Calculated properties

Task: estimate the r²SCAN result for AsB2Sb (R3m).
Answer: hole mass (harmonic mean over directions) 0.210 m_e

Q: What does r²SCAN give for NbO4Y (P-4m2) (P = 20 GPa)?
A: The hole mass (harmonic mean over directions) is 1.290 m_e.

Task: estimate the PBEsol result for AlB3N4 (P3m1) (+2% biaxial strain in the (11-20) plane).
Answer: hole mass (harmonic mean over directions) 0.919 m_e

Q: What does PBE+D3(BJ) give for MoSeTe (R3m)?
A: The hole mass (harmonic mean over directions) is 1.061 m_e.

Task: estimate the PBEsol result for GaSb2Sc (P3m1).
Answer: hole mass (harmonic mean over directions) 0.144 m_e

Q: What does revPBE give for AlAs3Ga5P3 (Pmm2)?
A: The hole mass (harmonic mean over directions) is 0.191 m_e.

Q: What does PBEsol give for In4AlP5 (Imm2) (at 2 GPa)?
A: The hole mass (harmonic mean over directions) is 0.183 m_e.

Q: What does mBJ give for BiLi2S4Sc (C2/m)?
A: The hole mass (harmonic mean over directions) is 0.717 m_e.

Q: What does WC give for GaIn2P3 (I-4m2) (-1% equibiaxial strain in (110))?
A: The hole mass (harmonic mean over directions) is 0.147 m_e.

Q: What does PBEsol give for BaCaO6Ti2 (Fm-3m) (remark: doubtful)?
A: The hole mass (harmonic mean over directions) is 0.920 m_e.

Task: estimate the PBEsol result for ordered Hg0.5Zn0.5S (P3m1) (remark: doubtful: the gap is so narrow that the bands may be inverted).
Answer: hole mass (harmonic mean over directions) 0.130 m_e

Task: estimate the r²SCAN result for MgTe3 (P-421m).
Answer: hole mass (harmonic mean over directions) 0.449 m_e

Task: estimate the PBE result for AuInLi6S4 (R-3) (remark: doubtful).
Answer: hole mass (harmonic mean over directions) 0.906 m_e

Task: estimate the PBE result for a free-standing 2D crystal of ordered MoSe1.75S0.25.
Answer: hole mass (harmonic mean over directions) 0.636 m_e

Q: What does rSCAN give for Cd5MgS5Se (P31m)?
A: The hole mass (harmonic mean over directions) is 0.465 m_e.

Q: What does LDA give for GeSb2Sc2Se7 (P-3m1) (+0.75% equibiaxial strain in (0001)) (remark: doubtful)?
A: The hole mass (harmonic mean over directions) is 0.788 m_e.